Simulation summary

[PBEsol on HSE06 geometries] m-hafnium oxide, defect pair of W on the Hf site and an O vacancy (WHf–VO), +2 charge state, total spin 1, O site with 3 bonds to Hf averaging 2.08 Å, approximate point group C1: net unpaired spin on all hafnium atoms combined = 0.21 electrons, net unpaired spin on all oxygen atoms combined = 0.57 electrons, net unpaired spin on all tungsten atoms combined = 1.22 electrons
[harmonic transition-state theory on RPBE//rev-vdW-DF2] Si3H8* → SiH3SiH2SiH2* + H* on Cl-precovered Ni/Si-terminated NiSi(111) (6.9 Cl/nm²), lateral cell area: 1.16 nm² (remark: any barrier to entering the layer is left out): log10 γ (reaction probability per gas-phase collision with the surface, no blocking by the layer, 300 °C) = -14.3
[PBEsol on rescaled r2SCAN geometries] TaB2 (space group P6/mmm), interstitial F, most stable site, F next to 1 B, F taken from F2 gas (remark: not checked against measurements; the real crystal is probably full of vacancies, unlike this ideal one): solution energy E_sol excluding zero-point energy = 3.52 eV, solution energy E_sol with r²SCAN ZPE = 3.57 eV
[DFT (r2SCAN)] amorphous Ga-Zn-O with Ga:Zn = 1:1, Ga atom (bonded to 4 O; 3.17 Å from the defect) at an O vacancy holding one H (charge +1; as H on metal; the missing O was bonded to 1 Ga and 3 Zn; nearest metals Ga at 1.9 Å, Zn at 2.1 Å, Zn at 2.7 Å, Ga at 2.8 Å and Zn at 3.1 Å) (remark: not checked against measurements; a learned potential made the glass; without the cell's charged background, about 0.2 eV higher per unit of positive charge; with the core hole its sign may differ): Ga 1s BE shift (initial state only) vs. mean Ga BE of the defect-free film = 0.27 eV, initial-state contribution to the Ga 1s binding energy shift, referenced to the same atom with no defect present = -0.09 eV
[LAK on r2SCAN geometries] amorphous In-Ga oxide (In:Ga = 3:1), O atom (neighbours In at 2.06 Å (which has 6 O), In at 2.07 Å (6 O), In at 2.14 Å (4 O); 3.14 Å from the defect) at an O vacancy with one H 3.4 Å away (charge 0; as H on metal; the missing O was bonded to 2 In and 1 Ga; the metals nearest to the vacant site are In at 2.0 Å, In at 2.1 Å, In at 3.4 Å, In at 3.5 Å and In at 3.7 Å) (remark: a learned potential made the glass; this form is never the stable one in HSE06): integrated s spin density within the atom's PAW sphere = 0.007 electrons, p-orbital spin population in the atom's PAW sphere = 0.081 electrons
[binary-encounter-Bethe (BEB) theory on G0W0 levels//ωB97X-D3(BJ)] gaseous c-C4HF7, name: heptafluorocyclobutane (remark: not checked against measurements): electron energy at the ionization cross section maximum = 114 eV
[HSE06 on r2SCAN geometries] a-In–Ga–Zn–O with cation ratio In:Ga:Zn = 3:1:1, In atom (bonded to 6 O; to 5 O without the defect; 2.75 Å from the defect) at interstitial H (charge -1; as a hydroxyl; nearest metals Ga at 2.6 Å, Ga at 2.7 Å, In at 2.7 Å, In at 2.8 Å and In at 3.2 Å) (remark: such values missed their lab check, which had only other elements; a learned potential made the glass; metals trap two of the electrons, and in HSE06 such forms are almost never as stable as charge +1): ¹¹⁵In nuclear quadrupole coupling constant (C_Q) = -154 MHz
[RPBE//r2SCAN+rVV10] fluorinated (110) surface of rutile SnO2 bearing 9.3 F atoms per nm², reaction Sn* + 4 F* + 4 iPrOH(g) → Sn vacancy + Sn(OiPr)4(g) + 4 HF(g) at a top Sn atom (originally bonded to 5 O and 1 F), A = 1.29 nm² per surface cell (remark: r2SCAN+rVV10 missed its lab check on which materials etch; sensitive to the slab's thickness): overall reaction energy per atom removed = 4.26 eV
[r2SCAN on HSE06 geometries] β-gallium oxide (space group C2/m, no. 12), defect pair of Li on the Ga site and Ti on the Ga site (LiGa–TiGa), charge +1, spin 1, on the Ga site with 4 O at a mean 1.84 Å and the Ga site with 6 O at a mean 2.00 Å, about C1 symmetry, nucleus: O with 2 Ga at 1.89 to 2.01 Å and 1 Li at 1.95 Å, 3.06 Å from the atom with the most spin (remark: in a test radical the isotropic part was over 25% off the all-electron value): a_iso(¹⁷O) = -51.3 MHz, anisotropic ¹⁷O hyperfine coupling constant b (A∥ = a + 2b) = -56.4 MHz
[DFT (PBEsol)] Si(100)-(2×1)-H phase with all dimers doubly occupied as H–Si–Si–H, band of the C-C stretch of CH bonded to two C and Ru (mixed with the bend of CH bonded to two C and Ru; the higher in wavenumber of 2 such; 2 modes per cell) at the reacting site after the step Si-H* + RuCp2 → Si-Ru(C5H5)* + CpH, A_cell = 1.2 nm² (remark: not checked against measurements; the product may have lower forms; rough, from few k-points): integrated IR absorption intensity per cell, summed over both in-plane polarisations = 63 km/mol
[rev-vdW-DF2] SiHCl2 adsorbed on Co/Si-terminated CoSi(100) precovered with 4.3 PF3 per nm², 1.17 nm² cell (remark: this method missed its lab check on clean surfaces): formation energy taking HCl(g), SiH4(g) and H2(g) as reference states = -2.36 eV, change in E_ads with respect to the pristine surface (positive = less strongly bound) = 0.75 eV
[rev-vdW-DF2] reaction Rh(acac)(cod)* → Rh(cyclo[CCH2CH2CHCHCH2CH2CH])(acac)* + H* on Rh(211), acac: acetylacetonate, cod: 1,5-cyclooctadiene (remark: this method puts whole depositions too far uphill; an adsorbate's ring lies on the surface, and has nearly left its metal): energy of reaction with all species adsorbed separately = -0.44 eV
[rev-vdW-DF2] tantalum adatom on Al-terminated Al3Ta(110) bearing 17.9 preadsorbed tantalum atoms per square nanometre, lateral cell area: 1.4 nm²: shortest Ta_ads–Ta_surf distance = 2.63 Å
[ωB97X-D3(BJ)] reaction of WO(OH)Cl3 with H2O to form WO(OH)2Cl2 and HCl in the gas phase: W–Cl interatomic distance for the bond that reacts in the first reactant = 2.29 Å, W–Cl Mayer bond order in the first reactant (reacting bond) = 1.11, net charge on the W atom in reactant 1 by Hirshfeld partitioning = 0.74 e, internuclear distance of the reacting H–O bond in the second reactant = 0.96 Å, Mayer bond order of the reacting H-O bond in the second reactant = 1.00
[HSE06-D3(BJ) on r2SCAN+rVV10 geometries] one Se atom + pristine 1L-MoS2 (1H phase, no substrate) (remark: r2SCAN+rVV10 missed the one such barrier measured; bonds of the sheet break open; the guest pulls one of the sheet's atoms from its place; partly strain, at r2SCAN+rVV10's lattice constant): transition-state energy for permeation relative to the free atom = 5.27 eV
[DFT (r2SCAN)] amorphous In-Ga-O with In:Ga = 1:5, In atom (bonded to 5 O and 1 H; to 6 O without the defect; 1.97 Å from the defect) at an O vacancy holding one H (charge +1; as H on metal; the missing O was bonded to 1 In and 2 Ga; nearest metals Ga at 1.7 Å, In at 2.1 Å, Ga at 2.3 Å, Ga at 3.2 Å and Ga at 3.4 Å) (remark: not checked against measurements; a learned potential made the glass; without the cell's charged background, about 0.2 eV higher per unit of positive charge; with the core hole its sign may differ): In 1s BE shift (initial state only) vs. mean In BE of the defect-free film = 0.69 eV, initial-state contribution to the In 1s binding energy shift, referenced to the same atom with no defect present = 0.63 eV
[rev-vdW-DF2//r2SCAN+rVV10] amorphous ZrF4, reaction Zr* + F* + CH3OH(g) → Zr(OCH3)* + HF(g) at a top Zr atom (originally bonded to 6 F), 1.39 nm² cell (remark: not checked against measurements; one site of one small amorphous model): reaction energy of ligand uptake = 0.01 eV
[HSE06 on r2SCAN geometries] a-In–Ga–Zn–O with cation ratio In:Ga:Zn = 2:1:3, O atom (bonded to 3 In at 2.04 to 2.18 Å), quenched structure 3, no defects (remark: such values missed their lab check; a learned potential made the glass): ¹⁷O quadrupolar coupling constant C_Q = 5.45 MHz
[PBEsol ΔSCF on r2SCAN+rVV10 geometries] (001)-oriented anatase TiO2 after surface hydroxylation (4.7 × 10¹⁴ terminal OH groups/cm²), C atom (bonded to N and 2 C; C-N 1.35 Å, C-C 1.40 to 1.41 Å) of intact adsorbed benzotriazole, adsorbate coverage of 0.78 per nm² (remark: its lab check passed, but had no case like this; the real surface's full reconstruction is left out): C 1s BE (vs. E_vac of the adsorbate-free surface, one-point calibration to experiment) = 291.73 eV
[LDA on r2SCAN+rVV10 geometries] short-circuited CoSi2(001)/ZrO2(001)/CoSi2(001) capacitor with a ferroelectric Pca2_1 film and Co-terminated electrodes, 8-cation-plane slab, CoSi2 in the fluorite structure epitaxially strained to the slab, atomically abrupt contacts, no domain walls, zero of polarization at cubic fluorite (remark: the same calculation in HSE06 missed its lab check): electron SBH at the interface on the tail side of the polarization vector = 1.08 eV, electron Schottky barrier height with polarization pointing toward the interface = 2.49 eV, depth of the valence-band maximum below the electrode Fermi level (P toward the interface) = 1.33 eV
[transition-state theory with Eckart tunneling on PBE0-D3(BJ)//ωB97X-D3(BJ)] the gas-phase protolysis Nb((CH3)3CN)(N(CH3)2)3 + CH3CH(CH3)OH → Nb(CH3CH(CH3)O)((CH3)3CN)(N(CH3)2)2 + HN(CH3)2 (remark: the same calculation in ωB97M-V missed its lab check on rates; overstated, as the saddle lies below the reactants): decadic logarithm of the reaction rate constant in cm³ per molecule per second at 100 °C in the high-pressure limit = -12.5, decadic logarithm of the reaction rate constant in cm³ per molecule per second at 200 °C in the high-pressure limit = -13.3, decadic logarithm of the reaction rate constant in cm³ per molecule per second at 300 °C in the high-pressure limit = -13.8, decadic logarithm of the reaction rate constant in cm³ per molecule per second at 400 °C in the high-pressure limit = -14.1
[r2SCAN+rVV10] α-phase PdCl2(110), top Pd atom (originally bonded to 4 Cl) carrying 2 NMe3, A = 1.55 nm² per surface cell (remark: a state may be metastable): Bader charge of the Pd atom = 0.72 e, total Bader charge on the ligands = 0.49 e, displacement of the Pd atom toward the vacuum = 1.55 Å, shortest surface bond of the Pd atom = 2.34 Å, no. of Pd-surface bonds left = 2
[DFT (r2SCAN)] amorphous W36Si14N50 with one W atom replaced by Sn, site-averaged (remark: not checked against measurements; a learned potential made the glass; the glass settled further at some sites; sites were chosen for an easy hop of the host's atom): Em into a neighbouring V_W = 1.08 eV
[HSE06 ΔSCF on r2SCAN geometries] wurtzite aluminum nitride, defect pair of Hf on the Al site and O on the N site (HfAl–ON), charge -2, atom: Hf with 1 O at 2.09 Å and 3 N at 2.12 to 2.15 Å, part of the defect (remark: such values missed their lab check, which had only other elements; the frozen core may make Hf's shifts 10 to 20% too large): Hf 4f core-level binding energy shift relative to substitutional Hf on the Al site in charge state +1 = -3.04 eV
[optB86b-vdW] a bilayer of boron phosphide on WSSe (Se-W-S from the bottom) in AbA Ca stacking, sites lettered from the bottom, anions in capitals, strained to a common lattice (remark: not checked against measurements): ΔV (top vacuum − bottom vacuum) = -568.8 mV, wavenumber of the rigid-layer breathing mode = 50.7 cm⁻¹
[harmonic transition-state theory on rev-vdW-DF2] reaction SiH4* + F* → SiH3* + HF* on Mo(321) precovered with 10.8 F per nm², lateral cell area: 1.11 nm² (remark: this method missed its lab check on clean surfaces' barriers; the layer rearranges into a higher form than its reference, and a lower one may exist): log10 kb (s⁻¹ per site, unit coverages) at 300 °C = 3.9
[transition-state theory on HSE06-D3(BJ)//r2SCAN+rVV10 with a ωB97M-V cluster correction] NH2/NH-terminated β-Si3N4(0001) (6.0 and 6.0 nm⁻², respectively), reaction N-AlMe(OiPr)* + N2H4 → N-Al(OiPr)(NHNH2)* + CH4 (co-reactant's ligand exchange; following N-H* + AlMe2(OiPr) → N-AlMe(OiPr)* + CH4; the grafted Al is bonded to one N and two NH2 of the surface), lateral cell size 1.50 nm² (remark: r2SCAN+rVV10 missed its lab check on barriers; a lower path may exist): decadic logarithm of the unimolecular rate constant (s⁻¹) for reaction of the adsorbed complex at 300 °C = 1.2, decadic logarithm of the unimolecular rate constant (s⁻¹) for reaction of the adsorbed complex at 400 °C = 3.0
[LAK on r2SCAN geometries] F-43m GaAs host with phosphorus incorporated at 3.12% of the arsenic lattice positions (6.9×10²⁰ cm⁻³), neutral dopants on a regular lattice, r2SCAN cell of the dopant-free crystal, SOC off (remark: not checked against measurements): conduction band velocity renormalization v/v_undoped at the nominal Fermi level for one electron per dopant (corrected for Brillouin-zone folding) = 0.99, conduction-band unfolding weight at the nominal Fermi energy for one electron per impurity = 100 %, fraction of conduction-band weight on phosphorus at the level one electron per dopant would fill to = 1.6 %, fraction of the conduction band on the replaced host atom prior to doping, at the filling level for one electron per dopant = 1.2 %
[binary-encounter-Bethe (BEB) theory on G0W0 levels//ωB97X-D3(BJ)] gaseous Mg(SH)2, name: bis(sulfanyl)magnesium (remark: this method missed its lab check): maximum total electron-impact ionization cross section = 11.8 Å²
[hybrid DFT (HSE06)] O vacancy plus H close to the interface between orthorhombic-phase Hf0.5Zr0.5O2(100) and amorphous Al2O3, 0.7 Å into the a-Al2O3 from interface 1 (remark: one site in one model; not checked against measurements): binding energy (positive if bound) relative to interstitial H 5.4 Å into the amorphous Al2O3 (Fermi level at the CBM of orthorhombic Hf0.5Zr0.5O2) = 0.29 eV
[DFT (r2SCAN)] ScAl7N8 (space group Cm), Ir on Sc's site, an ordered alloy (remark: the spin is unsure): number of unpaired electrons in the -3 charge state = 1, number of unpaired electrons in the -4 charge state = 0.0, Ir site-projected magnetic moment inside the PAW augmentation sphere, defect charge +3 = 0.39 Bohr magnetons, Ir site-projected magnetic moment inside the PAW augmentation sphere, defect charge +1 = 0.54 Bohr magnetons, Ir site-projected magnetic moment inside the PAW augmentation sphere, defect charge 0 = 1.12 Bohr magnetons, Ir site-projected magnetic moment inside the PAW augmentation sphere, defect charge -1 = 1.72 Bohr magnetons
[DD-RSH-CAM] ZrSiO4 (space group I41/amd), Pd on Si's site: nearest-neighbour Pd–O distance, charge state +2 = 1.77 Å, Δr(Pd) from the lattice site, q = +2 = 0.01 Å, nearest-neighbour Pd–O distance, charge state +1 = 1.80 Å, Δr(Pd) from the lattice site, q = +1 = 0.06 Å, nearest-neighbour Pd–O distance, charge state 0 = 1.82 Å, Δr(Pd) from the lattice site, q = 0 = 0.19 Å